Computed values

## EuZrSe<sub>3</sub> [No. 62], isolated Mn impurity
r2SCAN results
remark: it replaces Zr; with a chemical potential of -3.01 eV for the replaced atom
heat of solution from its element: -0.57 eV

## D024 TiPd<sub>3</sub>, isolated Mn impurity
r2SCAN results
remark: it replaces Ti; with a chemical potential of -2.16 eV for the replaced atom
heat of solution from its element: -1.69 eV

## BaNb<sub>7</sub>O<sub>9</sub> [No. 123], isolated Si impurity
r2SCAN results
remark: it replaces Nb; with a chemical potential of -0.13 eV for the replaced atom
heat of solution from its element: 2.20 eV

## Y<sub>5</sub>Pd<sub>2</sub>In<sub>4</sub> [No. 55], isolated Si impurity
r2SCAN results
remark: it replaces In; with a chemical potential of -1.03 eV for the replaced atom
heat of solution from its element: -0.73 eV

## L12 FePt<sub>3</sub>, isolated Cu impurity
r2SCAN results
remark: it replaces Fe; with a chemical potential of -0.96 eV for the replaced atom
heat of solution from its element: -0.30 eV

## MnFe6Ga6 [Immm], dilute Mo solute
r2SCAN results
remark: it replaces Mn; with a chemical potential of -0.52 eV for the replaced atom
heat of solution from its element: 0.19 eV

## Cr<sub>2</sub>AlC MAX phase, isolated Co impurity
r2SCAN results
remark: it replaces Cr; with a chemical potential of -0.06 eV for the replaced atom
heat of solution from its element: 0.60 eV

## tetragonal WSi<sub>2</sub> [No. 139], isolated Fe impurity
r2SCAN results
remark: it replaces W; with a chemical potential of -0.94 eV for the replaced atom
heat of solution from its element: 0.35 eV

## Ni3B [Pnma], dilute Al solute
r2SCAN results
remark: it replaces Ni; with a chemical potential of -0.1 eV for the replaced atom
heat of solution from its element: -1.06 eV

## Sr<sub>3</sub>Ir<sub>4</sub>Ga<sub>4</sub> [No. 217], isolated Mn impurity
r2SCAN results
remark: it replaces Ir; with a chemical potential of -0.78 eV for the replaced atom
heat of solution from its element: -0.15 eV

## Ni<sub>2</sub>B [No. 140], dilute Hf<sub>Ni</sub> center
r2SCAN results
remark: with a chemical potential of -0.31 eV for the replaced atom
heat of solution from its element: 0.00 eV

## AlTiN<sub>2</sub> [No. 123], isolated Bi impurity
r2SCAN results
remark: it replaces Al; with a chemical potential of -2.23 eV for the replaced atom
heat of solution from its element: 5.64 eV

## Hf<sub>3</sub>Te<sub>2</sub> [No. 139], isolated Au impurity
r2SCAN+rVV10 results
remark: it replaces Te; with a chemical potential of -1.77 eV for the replaced atom
heat of solution from its element: 0.46 eV

## Co<sub>2</sub>AlSi<sub>2</sub> [No. 164], isolated Ti impurity
r2SCAN results
remark: it replaces Al; with a chemical potential of -0.3 eV for the replaced atom
heat of solution from its element: -0.34 eV

## TlEuS<sub>2</sub> [No. 166], isolated Sc impurity
r2SCAN+rVV10 results
remark: it replaces Eu; with a chemical potential of -5.21 eV for the replaced atom
heat of solution from its element: -5.71 eV

## MoTe2 [P21/m], dilute Ti solute
r2SCAN+rVV10 results
remark: it replaces Mo; with a chemical potential of -0.87 eV for the replaced atom
heat of solution from its element: -1.81 eV

## β-V<sub>2</sub>N, dilute O<sub>N</sub> center
r2SCAN results
remark: with a chemical potential of -3.22 eV for the replaced atom
heat of solution from its element: -4.05 eV

## Sn<sub>3</sub>Ge [No. 115], isolated P impurity
r2SCAN results
remark: it replaces Sn; with a chemical potential of 0.0 eV for the replaced atom
heat of solution from its element: 0.33 eV

## BaIr<sub>2</sub>Al<sub>9</sub> [No. 191], isolated Sc impurity
r2SCAN results
remark: it replaces Al; with a chemical potential of -0.39 eV for the replaced atom
heat of solution from its element: 0.16 eV

## L12 TiAl3 [Pm-3m], dilute La solute
r2SCAN results
remark: it replaces Ti; with a chemical potential of -1.63 eV for the replaced atom
heat of solution from its element: -0.28 eV

## L12 Cu3Al [Pm-3m], dilute V solute
r2SCAN results
remark: it replaces Cu; with a chemical potential of -0.06 eV for the replaced atom
heat of solution from its element: 0.66 eV

## orthorhombic MnCoGe, isolated P impurity
r2SCAN results
remark: it replaces Ge; with a chemical potential of 0.0 eV for the replaced atom
heat of solution from its element: -1.21 eV

## Pd4S [P-421c], dilute O solute on S's site
r2SCAN results
remark: with a chemical potential of -1.09 eV for the replaced atom
heat of solution from its element: 0.68 eV

## La<sub>10</sub>Si<sub>8</sub>O<sub>3</sub> [No. 191], isolated Cu impurity
r2SCAN results
remark: it replaces Si; with a chemical potential of -1.13 eV for the replaced atom
heat of solution from its element: -0.11 eV